When 3C-SiC (F-43m) with Cd on 1.56% of the Si sites (7.6×10²⁰ cm⁻³) (periodic array of neutral dopants, at the undoped r2SCAN lattice, no spin-orbit coupling) is calculated with TASK on r2SCAN geometries (remark: not checked against measurements), the CBM energy of the doped crystal relative to the pristine CBM, after alignment at the host cores is 0.092 eV, the CBM spectral weight is 96 %, the cadmium character of the conduction band edge is 1.8 % and the exchange splitting of the conduction band minimum (minority minus majority spin) is 0.008 eV.

When an In atom (bonded to 6 O at 2.09 to 2.37 Å) in amorphous oxide with a metal composition of In:Ga:Zn = 3:2:1 (pristine, quenched model 8) is calculated with LAK on r2SCAN geometries (remark: such values missed their lab check, which had only other elements; a learned potential made the glass), the ¹¹⁵In quadrupole coupling C_Q (eQV_zz/h) is -132 MHz.

When a N–Ta defect pair (N$_{\mathrm{O}}$–Ta$_{\mathrm{Hf}}$) in polar orthorhombic HfO$_2$ [Pca2$_1$] (lowest-energy configuration for each charge state) is calculated with r2SCAN (remark: the supercell may bias an open shell's anisotropy; not checked against measurements), the linear strain dependence of the formation energy under in-plane biaxial tension on (001), defect charge +1, Fermi level pinned at the valence band edge is 38 meV/% and the strain coefficient of the formation energy for uniaxial stress along [100], tension positive, charge state q = +1, E$_F$ = VBM is -7 meV/%.

We ran HSE06 (partly with r2SCAN force constants) + T-matrix and Boltzmann transport on a B-on-In substitution (B$_{\mathrm{In}}$) in wurtzite InN [P6$_3$mc] (+1 charge state with 1 unpaired electron, B relaxed away from the lattice site, without free-carrier scattering, 1e20 defects per cm³, orientationally averaged) (remark: the same calculation in r2SCAN missed its lab check on dopants that give free carriers; the defect's scattering is probably a little low; leaves out scattering by the defect's spin or reorientation; from a small supercell, whose images affect the defect strongly) and found that its lattice thermal conductivity at room temperature with a boundary scattering length of 20 nm is 8.87 W m-1 K-1, its lattice thermal conductivity at room temperature with a boundary scattering length of 100 nm is 17.1 W m-1 K-1 and its lattice thermal conductivity at room temperature with a boundary scattering length of 1000 nm is 30.3 W m-1 K-1.

We ran r2SCAN molecular dynamics on the recoil ejection of AlF from the surface of initially bare Al(100), then modified (added F: 12.6 per nm²) (kick along the outward normal to the group AlF as a whole with ligands that it shared with its neighbours, which has 5 Al-F, 2 Al-Al and 1 F-Al bonds to the surface and whose Al lies 1.16 Å below the highest atom, 1.27 nm² cell at 0 K, one trajectory after a recoil of 13.35 eV) and found that its vertical displacement of AlF at 7.27 fs is 0.53 Å, its vertical displacement of AlF at 15.98 fs is 1.05 Å, its vertical displacement of AlF at 24.77 fs is 1.50 Å, its vertical displacement of AlF at 36.08 fs is 2.03 Å, its vertical displacement of AlF at 47.72 fs is 2.54 Å and its vertical displacement of AlF at 59.19 fs is 3.01 Å.

We ran ωB97X-D3(BJ) on the gas-phase protolysis SiH2I2 + CH3CH2OH → SiH2IOCH2CH3 + HI and found that its singlet TS entropy relative to isolated reactants (T = 298 K, p = 1 bar) is -177.4 J/(mol K) and its vibrational zero-point component of Δ‡H on the singlet PES referenced to the separated reactants is 4.3 kJ mol⁻¹.

We ran r2SCAN+rVV10 on the band of the torsion of OH bonded to Si (one mode per cell) at the reacting site before the step O-HfBr3* + NH3 → O-HfBr2(NH2)* + HBr (earlier: HfBr4 binds at O-H and loses Br as HBr) on α-cristobalite SiO$_2$(101) slab bearing 4.9 single silanols (≡Si-OH) per square nanometer of surface (cell area 1.6 nm²) (remark: such values missed their lab check in r2SCAN+rVV10) and found that its harmonic vibrational wavenumber ν̃ is 489 cm-1 and its harmonic frequency with H replaced by D is 351 cm-1.

When a regular Sn-Al bond near the interface of amorphous Al2O3 on SnO(001) (0.7 Å into the SnO from interface 1, at a site bonded to 1 Al + 4 O) is calculated with r2SCAN+rVV10 (remark: one site in one model; shallow levels aren't counted), the thermodynamically stable charge state for all Fermi levels in the SnO gap is 0.00 e.

When the reaction Al(EtCp)(CH3)2* → Al(EtCp)(CH3)* + CH3* on Al/Ni-terminated NiAl(110) is calculated with optB88-vdW//rev-vdW-DF2 (remark: the same calculation in rev-vdW-DF2 missed its lab check; an adsorbate's ring lies on the surface, and has nearly left its metal; the top lies below the separated reactants or products), the E$_a$ from the adsorbed reactant is -0.04 eV.

We ran binary-encounter-Bethe (BEB) theory on Hartree-Fock orbitals with an ωB97M-V threshold on gaseous Cu(OH)(iPr-amd) (name: (N,N'-diisopropylacetamidinato)(hydroxo)copper) (remark: not checked against measurements) and found that its total electron-impact ionization cross section at 50 eV is 25.0 Å², its total electron-impact ionization cross section at 70 eV is 27.2 Å², its total electron-impact ionization cross section at 100 eV is 27.2 Å², its total electron-impact ionization cross section at 200 eV is 22.6 Å², its total electron-impact ionization cross section at 500 eV is 13.8 Å² and its total electron-impact ionization cross section at 1000 eV is 8.57 Å².

When Y on Zr's site next to a vacancy of O in ZrSiO4 [I41/amd] (charge 0, spin 1/2, about Cs symmetry, nucleus: Zr with 7 O at 2.08 to 2.25 Å, 3.14 Å from the atom with the most spin) is calculated with HSE06 (remark: this charge is never the stable one), the quadrupole interaction constant eQV_zz/h for zirconium-91 is -46.1 MHz, the η$_Q$ is 0.12, the net unpaired spin inside the atomic Voronoi polyhedron is 0.047 electrons, the net s-electron spin within the atom's projector augmented-wave sphere is 0.001 electrons, the p-orbital spin population in the atom's PAW sphere is 0.001 electrons and the d-orbital spin population in the atom's PAW sphere is 0.016 electrons.

When the 4H polytype of SiC (P6₃mc) in which sulfur occupies 1.56% of the carbon sites (7.6×10²⁰ dopants per cm³) (neutral dopants in a periodic supercell, hexagonal site with 4 Si neighbours, lattice fixed at the undoped host's r2SCAN values, site symmetry m, without spin-orbit coupling) is calculated with LAK on r2SCAN geometries (remark: not checked against measurements; another form is close in energy, and other methods may prefer it; other states lie between the host-like edges), the theoretical energy gap change due to doping, between the band edges of host character is -0.025 eV.